First-principles data

Calculations on a (11-1) slab of MnO(SO4) [C2/c] (top layer O, then O and O, from the bulk band edges) with r2SCAN+U yield an electron affinity of 7.54 eV.
Calculations on the (10-1) surface of La3AlCrS7 [P21] (ending in 0.5 S (out of LaS) over half a plane of Cr, S, S, LaS0.5 (out of LaS) and LaS, from the bulk band edges) with r2SCAN yield an electron affinity of 3.83 eV.